Q: What does DFT (PBEsol) give for N at an interstitial site in wurtzite beryllium monoxide (defect charge of -1)?
A: The N–Be distance (4th nearest Be atom) is 1.99 angstrom and the spring constant along the line from nitrogen to the 4th closest beryllium atom is -0.2 eV/Å².